DFT results

MgHg3Te4 in P-43m was studied in HSE03 (remark: doubtful: it includes the strain energy of another functional's geometry), where its excess enthalpy over a mechanical mixture of F-43m MgTe and F-43m HgTe equals 10.57 meV atom⁻¹.